Hf1 O2 [No. 29], migration of the Ca interstitial, polar orthorhombic, +2 charge state by HSE (remark: r2SCAN's barrier changed by +0.47 eV from the smaller supercell to the larger, so it may not be converged in the cell's size) -> E_mig along [0 0 1] 2.17 eV
Ga2 O3, migration of the Sn interstitial, β-phase, +2 charge state by RPA+ on r²SCAN's orbitals (remark: this method missed its lab check) -> migration energy Em parallel to [0 1 0] 1.13 eV
B1 N1 [No. 216], migration of the Hf interstitial, zinc-blende, +2 charge state by r²SCAN -> barrier to long-range migration in three dimensions 3.82 eV
La2Sn2O7 [Fd-3m], O migration by the vacancy mechanism, charge: -2, path: the easiest by r²SCAN on a learned potential's paths -> migration energy barrier 0.74 eV
Si, migration of the Pd interstitial, diamond-cubic, neutral by RPA+ on HSE06's orbitals -> E_mig for diffusion in three dimensions 0.14 eV
Ca1 F2, diffusion of the In_Ca-Vac_Ca complex, fluorite-type, -1 charge state by RPA+ on HSE06's orbitals (remark: this method missed its lab check) -> E_mig for diffusion in three dimensions 2.44 eV
SiC [F-43m], B migration by the interstitial mechanism, 3C, charge +1 by r²SCAN (remark: The lowest form's or the saddle's largest moves, in the smaller cell and then in HSE06, add up to over 0.8 Å, so HSE06's value is less sure) -> barrier to long-range migration in three dimensions 1.03 eV
ZrO2, V migration by the interstitial mechanism, monoclinic, charge +5 by HSE (remark: this method missed its lab check) -> migration energy Em parallel to [1 0 1] 2.17 eV
O1 Zn1, migration of the K interstitial, wurtzite, +1 charge state by RPA+ on r²SCAN's orbitals (remark: this method missed its lab check) -> barrier height for (0 0 1) in-plane migration 0.41 eV
Ga1 N1, migration of the In interstitial, wurtzite, +3 charge state by RPA+ on HSE06's orbitals (remark: In r2SCAN a form with the displaced host atom further from the guest, or the host further rearranged, lies up to 0.3 eV below the lowest compact form; this method missed its lab check) -> barrier height for (0 0 1) in-plane migration 1.11 eV
BeO, H migration by the interstitial mechanism, wurtzite, charge -1 by CCSD(T) embedded in RPA+ (remark: this method missed its lab check) -> barrier height for (0 0 1) in-plane migration 1.42 eV
O3 Y2, diffusion of the Al_Y-Vac_Y complex, bixbyite, -3 charge state by RPA+ on HSE06's orbitals (remark: this method missed its lab check) -> E_mig for diffusion in three dimensions 2.31 eV